{"compound": "reaction CH3C* → CH3* + C* on Si-terminated HfSi(210) (axes b < c < a)", "method": "harmonic transition-state theory on rev-vdW-DF2", "remark": "this method missed its lab check on barriers; the surface itself rearranges", "log10 of the site-normalized backward rate constant in s⁻¹ at unit coverages, 300 °C": 6.1}
{"compound": "Si(nPr)Cl3 adsorbed on TiN(111), with a full layer of O in the places of the next N", "system": "coverage 1.08 per nm², intact", "method": "rev-vdW-DF2", "remark": "not checked against measurements; an idealized termination", "adsorption energy, negative when adsorption is favourable [eV]": -0.51}
{"compound": "Mo", "space_group": "Im-3m", "system": "under a constant hydrostatic pressure of 8 GPa, in shear on (112) along [-1-11], other stresses relaxed, stress and strain counted from the hydrostatic state", "method": "r²SCAN", "ΔH_strain at 1.4% shear strain [meV atom⁻¹]": 1.4, "ΔH_strain at 3.5% shear strain [meV atom⁻¹]": 8.6, "ΔH_strain at 7% shear strain [meV atom⁻¹]": 34.3, "ΔH_strain at 10.5% shear strain [meV atom⁻¹]": 75.1, "ΔH_strain at 14% shear strain [meV atom⁻¹]": 128.0, "ΔH_strain at 17.5% shear strain [meV atom⁻¹]": 187.8}
{"compound": "wurtzite Al₀.₆₇Sc₀.₃₃N in which Be replaces 4.17% of the cations and O replaces 4.17% of the anions", "system": "cell and ions relaxed to zero stress, one Al₃₀Sc₁₆Be₂N₄₆O₂ SQS cell, single ferroelectric domain", "method": "HSE06", "remark": "not checked against measurements", "elastic stiffness C11 [GPa]": 300, "elastic stiffness C12 [GPa]": 141, "elastic stiffness C13 [GPa]": 128, "elastic stiffness C33 [GPa]": 203, "elastic stiffness C44 [GPa]": 103}
{"compound": "CH₂NC* dissociation to CH₂* and CN* on the mixed Ni/Si termination of NiSi(010) (b < a < c setting)", "method": "rev-vdW-DF2", "remark": "this method missed its lab check", "Ea from the adsorbed reactant [eV]": 1.12}
{"compound": "W (110), bare", "system": "reaction MoCl5 → MoCl4* + Cl* at a full inhibitor layer of methanethiol (bound by MeSH → CH3S* + ½ H2; 8.1 per nm²), less one molecule per cell,, 1.48 nm² of surface per supercell", "method": "r2SCAN+rVV10", "remark": "not checked against measurements; the reference layer relaxed to a lower form", "transition-state level, with the zero of energy at the separated reactants [eV]": -1.48, "change in transition-state energy due to the inhibitor (inhibited − uninhibited, most favorable site on each) [eV]": 5.28}
{"compound": "non-crystalline In–Ga–Zn oxide with [In]:[Ga]:[Zn] = 5:1:6", "system": "O atom (bonded to 2 In and 1 Zn at 1.91 to 2.09 Å), pristine, quenched model 4", "method": "r2SCAN with semicore states", "remark": "such values missed their lab check; a learned potential made the glass", "¹⁷O quadrupole coupling constant (C_Q) [MHz]": 5.17}
{"compound": "Si₃Ge (P-4m2) doped with phosphorus to 1.5×10²¹ atoms/cm³ (occupying 4.17% of the Si sites)", "system": "ordered alloy, periodic array of neutral dopants, site beside 4 Si, at the undoped r2SCAN lattice, site symmetry -42m, no spin-orbit coupling", "method": "TASK on r2SCAN geometries", "remark": "the same calculation in HSE06 missed its lab check; another form is close in energy, and other methods may prefer it; the sampled k-points may miss some valleys", "Fermi level relative to the valence band maximum [eV]": 1.381, "optical effective mass of the conduction electrons [m₀]": 0.464, "bare free-carrier plasmon energy [eV]": 2.12}
{"compound": "amorphous In-Ga-Zn oxide (In:Ga:Zn = 1:2:1)", "system": "O atom (neighbours Zn at 1.93 Å (which has 4 O), In at 2.04 Å (5 O), In at 2.20 Å (6 O)), defect-free, quenched sample 1, 1 eV broadening, energy scale calibrated to ZnO's measured peak", "method": "LAK with a full core hole on r2SCAN geometries", "remark": "such values missed their lab check; a learned potential made the glass", "X-ray absorption onset E_onset at the O K edge (0.25 Mb criterion) [eV]": 531.00, "centre of gravity of the oxygen K-edge X-ray absorption spectrum over 528–548 eV [eV]": 538.11, "O K-edge XAS peak position (1st of 2 peaks) [eV]": 533.6, "photon energy of O K-edge absorption peak 2 of 2 [eV]": 538.8}
{"compound": "bimolecular gas-phase O-transfer step from Ru(C₆H₆) + N₂O to RuO(C₆H₆) + N₂", "method": "ωB97M-V//ωB97X-D3(BJ) (ωB97X-V for some structures)", "remark": "this method missed its lab check on transition metals' reaction enthalpies", "ΔHr(T = 298 K) [kJ/mol]": -327.7, "reaction Gibbs energy ΔrG at 100 °C and 1 bar [kJ/mol]": -328.8, "reaction Gibbs energy ΔrG at 200 °C and 1 bar [kJ/mol]": -328.7, "reaction Gibbs energy ΔrG at 300 °C and 1 bar [kJ/mol]": -328.6, "reaction Gibbs energy ΔrG at 400 °C and 1 bar [kJ/mol]": -328.5}
{"compound": "(101)-oriented α-cristobalite SiO₂ with 4.9 single surface silanol groups per square nanometer", "system": "etch step (*CH2)SiF2(CH3) + HF(g) + NH3(g) → *CH3 + NH3(g) + SiF3(CH3)(g) (HF breaking the last Si-C back bond, with NH3 as the proton's relay), simulation box with 1.63 nm² in-plane area", "method": "r2SCAN+rVV10", "remark": "the saddle covers only a later part of the step", "zero-point energy correction to the TS energy with respect to the isolated reactants [eV]": 0.13}
{"compound": "low-density amorphous InGaZnO₄ (4.75 g/cm³)", "system": "O atom (bonded to 1 In and 2 Zn; 3.28 Å from the defect) at interstitial H (charge +1; as a hydroxyl; nearest metals In at 2.6 Å, In at 2.6 Å, In at 3.0 Å, Ga at 3.0 Å and Zn at 3.3 Å)", "method": "HSE06 on r2SCAN geometries", "remark": "such values missed their lab check; a learned potential made the glass", "¹⁷O quadrupole coupling constant (C_Q) [MHz]": 4.91}
{"compound": "CHNC* fragmentation step giving CH* + CN* on a CoSi(100) slab with an Co/Si mixed termination", "method": "harmonic transition-state theory on optB88-vdW//rev-vdW-DF2", "remark": "the same calculation in rev-vdW-DF2 missed its lab check on barriers", "log10 of the rate constant of the forward reaction in s⁻¹ at 200 °C": 4.3, "log10 of the rate constant of the forward reaction in s⁻¹ at 300 °C": 5.9, "log10 of the rate constant of the forward reaction in s⁻¹ at 400 °C": 7.1, "log10 of the site-normalized backward rate constant in s⁻¹ at unit coverages, 300 °C": 4.4}
{"compound": "reaction of HF₂⁻ with the SiGe oxide model cluster Si(OH)₃-OGe(OH)₃ in water that breaks the Si–O bond", "system": "associative pathway, 3 additional explicit waters, etchant concentration 1 mol/L", "method": "r2SCAN-D4/SMD//B3LYP-D4", "remark": "this method missed its lab check", "Gibbs free energy of the product complex relative to the separated reactants at 25 °C [kJ/mol]": -21.5}
{"compound": "bare Cu(100)", "system": "ordered monolayer of the amine C4H11N (R-NH2 → RNH2*, R = butyl)", "method": "rev-vdW-DF2", "remark": "this kind of calculation missed its lab check; at one density or more, not every molecule is bonded to the surface", "optimal packing density among 3.94, 4.51 and 5.26 (lowest energy per molecule) [molecules/nm²]": 3.94}
{"compound": "fluorinated β-Ga₂O₃(010) with 11.6×10¹⁴ F/cm²", "system": "reaction Ga* + 3 F* + 2 Hacnac(g) → Ga vacancy + GaF(acnac)2(g) + 2 HF(g) (acnac = 4-iminopent-2-en-2-olate) at a top Ga atom (originally bonded to 3 F and 2 O), periodic surface cell, 1.37 nm² in area", "method": "rev-vdW-DF2//r2SCAN+rVV10", "remark": "r2SCAN+rVV10 missed its lab check on which materials etch; the surface is metastable, as it has a lower form", "overall reaction energy per atom removed [eV]": 3.02}
{"compound": "non-crystalline In–Ga–Zn oxide with [In]:[Ga]:[Zn] = 2:1:1", "system": "O atom (neighbours Zn at 1.89 Å (which has 3 O), Zn at 1.99 Å (4 O), In at 2.16 Å (4 O), In at 2.28 Å (6 O); 2.69 Å from the defect) at an O vacancy (charge 0; the missing O was bonded to 2 In and 2 Zn; nearest metals Zn at 1.6 Å, In at 1.9 Å, In at 2.2 Å, Zn at 2.4 Å and In at 3.5 Å)", "method": "LAK ΔSCF on r2SCAN geometries", "remark": "not checked against measurements; a learned potential made the glass", "ΔEB(O 1s) with respect to the pristine-film O average [eV]": 0.46}
{"compound": "fluorinated α-Al₂O₃(0001) with 15.3×10¹⁴ F/cm²", "system": "reaction Al* + F* + CH3COOH(g) → Al(CH3COO)* + HF(g) at a top Al atom (originally bonded to 3 O and 3 F), periodic surface cell, 1.37 nm² in area", "method": "RPBE//r2SCAN+rVV10", "remark": "not checked against measurements", "reaction energy for uptake of the ligand [eV]": 1.18}
{"compound": "tetragonal (P42/nmc) ZrO2 with Ce on 6.25% of the cation sites", "system": "clamped to the polar phase's (111) plane at -3% biaxial strain, in its own lowest orientation, one quasi-random Zr30Ce2O64 cell", "method": "PBEsol", "remark": "not checked against measurements; the tetragonal cell is distorted, and is tetragonal only on average", "shortest lattice parameter of the pseudocubic cell [Å]": 5.135, "middle pseudocubic lattice parameter [Å]": 5.151, "largest of the three pseudocubic cell lengths [Å]": 5.309}
{"compound": "gas-phase reaction AlH2(NMe2) → AlH3 + MeN=CH2", "method": "transition-state theory on ωB97M(2)//PBE0-D3(BJ)", "remark": "not checked against measurements; the saddle lies below the separated products", "log10(k∞/s⁻¹) at 200 °C": -4.9, "log10(k∞/s⁻¹) at 300 °C": -1.7, "log10(k∞/s⁻¹) at 400 °C": 0.6}
{"compound": "gas-phase reaction between SiH₂Cl₂ and atomic O yielding SiHCl₂ and OH by abstraction", "method": "ωB97X-D3(BJ)", "ΔSr(T = 298 K, P = 1 bar) [J/(mol K)]": 32.3, "zero-point energy correction to the reaction enthalpy [kJ/mol]": -2.9}
{"compound": "anatase TiO₂/HfO₂ (001) superlattice", "system": "1 and 1 cation planes in turn, stress-free, space group C2, the ideal anatase cell's axes a ≤ b", "method": "PBEsol", "remark": "the same calculation in r2SCAN+rVV10 missed its lab check; the cell is polar, so this may be a frozen ferroelectric's response", "frequency of the soft mode polarized along a [cm^-1]": 101, "soft phonon frequency for polarization along b [cm^-1]": 101, "soft-mode frequency along the c axis [cm^-1]": 101, "proportion of the ionic dielectric response along a arising from the soft phonon": 0.48, "fraction of the b-axis ionic permittivity due to the soft mode": 0.48, "soft-mode fraction of the ionic dielectric constant along c": 0.39}
{"compound": "clean (111)-oriented platinum surface", "system": "one impact of a neutral 14.3 eV Xe atom, target at 0 K, bombarded at 45° to the normal, line of incidence 0.88 and 1.29 Å from two Pt atoms in the top surface plane", "method": "r2SCAN molecular dynamics", "remark": "one trajectory, not a mean", "maximum Xe penetration depth (measured from the highest target atom, negative above it) [Å]": -1.67, "shortest distance reached between the projectile and any platinum atom [Å]": 1.96, "maximum Pt recoil energy in the slab [eV]": 5.86}
{"compound": "2H-MoSe₂", "system": "interstitial H (Hᵢ), each chemical potential set to the energy per atom of the pure element", "method": "HSE06", "remark": "not checked against measurements", "defect formation energy at mid-gap [eV]": 1.04, "ground-state defect charge for EF − EV = Eg/2 [e]": 1, "E_form at the VBM (q = +1) [eV]": 0.34, "E_form at the VBM (q = 0) [eV]": 1.26, "E_form at the VBM (q = -1) [eV]": 2.67}
{"compound": "the gas-phase dissociative ionization e⁻ + AlCl3(PH3) → AlCl2(PH3) + Cl⁺ + 2 e⁻", "method": "PBE0-D3(BJ)//ωB97X-D3(BJ)", "remark": "not checked against measurements", "thermochemical threshold at 0 K [eV]": 18.03}
{"compound": "AlRu", "space_group": "Pm3̄m, #221", "system": "unsupported nanowire of diameter 1.56 nm with its axis along [111], made, wire stoichiometry Al₃₇Ru₃₇, 74 atoms in the 1D unit cell", "method": "PBEsol on rescaled r2SCAN geometries", "remark": "functionals differ widely on its moments", "max. site magnetic moment [μB]": 0.00}
{"compound": "third intermediate in the aqueous cleavage of the Y-O bond of Y(OH)F(H2O)-OY(OH)2(H2O) (a cluster model of Y2O3) by H3PO4", "system": "3 further explicit waters, etchant at 1 mol/L, a path on which the metal first binds the new group; at this point: with the bond whole and a new group other than water on the metal", "method": "B3LYP-D4/C-PCM", "Y(central)–O(leaving) bond length [Å]": 2.564}
{"compound": "Mg and Ge co-doped wurtzite AlN (8.33% and 8.33% of cation sites, respectively)", "system": "relaxed lattice parameters and positions (zero stress), one Al₄₀Mg₄Ge₄N₄₈ SQS, no configurational averaging", "method": "PBEsol", "remark": "the same calculation in r2SCAN+rVV10 missed its lab check", "ion-clamped dielectric constant perpendicular to c": 4.69, "high-frequency dielectric constant parallel to the c axis": 4.93}
{"compound": "ZnO", "space_group": "P63mc", "system": "basal 30° Shockley partial, Burgers vector 1/3⟨1-100⟩, line along ⟨11-20⟩, glide plane (0001), core structure: glide set, unreconstructed, dipole array with cores 15 Å apart", "method": "r²SCAN", "remark": "not checked against measurements", "most acute bond angle at the zinc core [°]": 96, "largest bond angle in the Zn core [°]": 131, "min. ΔV_Voronoi/V_bulk, Zn core [%]": -2.1, "max[(V_Voronoi − V_bulk)/V_bulk] over atoms at the Zn core [%]": 14.3}
{"compound": "amorphous Nb2O5", "system": "one Ar atom, at one cell's lowest site, centred 2.72 Å from the nearest atom of the undisturbed glass, closest contact Ar to O 2.87 Å, at rest", "method": "r2SCAN+rVV10", "remark": "a learned potential made the glass", "net charge on the Ar atom by Bader partitioning [e]": -0.01, "maximum host-atom displacement [Å]": 0.24, "glass strain energy [eV]": 0.10}
{"compound": "Ru (0001), bare", "system": "reaction HfCp(NMe2)3 → C11H22HfN3* + H* (by C-H scission; HfCp(NMe2)3 = (cyclopentadienyl)tris(dimethylamido)hafnium) at a full inhibitor layer of hexafluoroacetylacetone (enol) (bound by Hhfac → C5HO2F6* + ½ H2; 2.5 per nm²), less one molecule per cell,, surface cell area 1.57 nm², p = 10 Pa", "method": "transition-state theory on optB88-vdW//r2SCAN+rVV10", "remark": "not checked against measurements; a product has no bond to the surface, and might desorb; with estimated vibrations", "decadic logarithm of the reverse reaction rate constant, k in s⁻¹, at 250 °C": 7.3}
{"compound": "gas-phase EI fragmentation ZrCl₂Br + e⁻ → [ZrClBr]⁺ + Cl + 2e⁻", "method": "PBE0-D3(BJ)//ωB97X-D3(BJ)", "remark": "not checked against measurements", "thermochemical threshold at 0 K [eV]": 12.37}